First-principles data

PBEsol on HSE06 geometries predicts that the O–Y complex (O_i–Y_Al) in α-Al2O3 (charge +1, spin 1/2, about C1 symmetry, nucleus: Al with 6 O at 1.77 to 1.96 Å, 1.79 Å from the atom with the most spin) (remark: the isotropic part lacks core polarization) has an isotropic ²⁷Al HFCC of -12.0 MHz and a b(²⁷Al) = (A∥ − A_iso)/2 of 1.15 MHz.

GGA-PBEsol predicts that the band of the rock of CH3 bonded to N (mixed with the antisymmetric N-C stretch of CH3 bonded to N; the 4th highest in wavenumber of 4 such; 4 modes per cell) at the reacting site after the step O-H* + SiMe2(NMe2)2 → O-SiMe(NMe2)2* + CH4 on Q³ α-cristobalite SiO2(101) surface (4.9 SiOH nm⁻²) (cell area 1.6 nm²) (remark: such values missed their lab check in r2SCAN+rVV10; the product may have lower forms) has an intensity-weighted average harmonic wavenumber of 1062 cm^-1.

r2SCAN+rVV10 predicts that a bilayer of GaSe-type Ga2SSe (Se-Ga-Ga-S from the bottom) on ZrS2 in AbC AbbA stacking (stacking order: bottom → top, anions: uppercase, in-plane lattices: strained to match) (remark: not checked against measurements) has an interlayer distance between facing atomic planes of 3.125 Å, a dipole potential step (upper vacuum relative to lower vacuum) of -135.0 mV, an interlayer shear phonon frequency with the layers treated as rigid of 17.4 cm^-1, a rigid-layer breathing mode frequency of 33.2 cm^-1 and an electron transfer from the bottom layer to the top layer of -2.23 ×10¹² cm⁻².

r2SCAN on r2SCAN+rVV10 geometries gives a C atom (bonded to 2 H, N and C; one of 3 alike) of intact adsorbed NEt3 on ZrO2(-111) (monoclinic, hydroxylated, bridging OH at 4.5 nm⁻²) (at a coverage of 0.75/nm²) a ground-state q_Bader(C) of 0.34 e, a Bader charge of C with the core hole (hole charge included) of -0.78 e, a change in adsorbate Bader electron population from the ground state to the core-hole state (overestimates electron transfer) of 0.11 and an initial-state C 1s CLS range over like atoms (max − min) of 0.22 eV.

r2SCAN+rVV10 predicts that a freestanding (101)-oriented tetragonal Hf0.5Zr0.5O2 (P42/nmc) thin film with a thickness of 6 cation layers (indexed on a 3.6 × 3.6 × 5.2 Å cell, Hf and Zr in alternate planes, bare, doped with 1 Si for Hf per 45 Å² cell, dopants in the outermost cation layer) (remark: not checked against measurements; the doped film is only metastable) has an energy to dissolve Si, consuming low cristobalite and producing monoclinic HfO2 of 0.546 eV per Si and a doping-induced shift of the dopant-side vacuum level relative to the far-side vacuum level of 0.11 eV.

optB88-vdW//rev-vdW-DF2 predicts that Al(CH3)2Cl(ad) → Al(CH3)2(ad) + Cl(ad) on Al/Ir-terminated IrAl(110) precovered with CH3 at 7.8 × 10¹⁴ cm⁻² (surface cell area 1.02 nm²) (remark: the same calculation in rev-vdW-DF2 missed its lab check on clean surfaces' barriers; the surface itself rearranges; the layer rearranges into a higher form than its reference, and a lower one may exist; it binds differently on the clean surface; the clean surface's value is doubtful) has a difference in gas-referenced transition-state energy between the covered and clean surfaces (covered − clean) of 3.08 eV.

HSE06 hybrid DFT gives Mo on Zr's site in PbZrO3 in Pbam (with the pure elements as reservoirs) (remark: a hybrid suits this metal reservoir poorly; not checked against measurements) a formation energy at the VBM for charge state -3 of 15.42 eV.

LC-ωPBE-D3(BJ)/SMD//B3LYP-D4 predicts that aqueous HF2⁻ attack on the In-O bond joining In(OH)2(H2O) and OSn(OH)3 in a cluster model of an In/Ga/Zn/Sn oxide like IGZO or ITO (microsolvated by 3 extra waters, 1 mol/L etchant, metal binds the entering ligand first) (remark: this method missed its lab check; the change with temperature is unreliable; the metal has fewer neighbors than in many solids, so may react far more easily than its film; the metal may hold too few waters; ωB97M-V's barriers on metals are below measured ones; forms with a further bridge, which can be much lower, were left out) has a log10(k_Eyring/s⁻¹) per bond at 80 °C with 1 mol/L etchant of 5.0.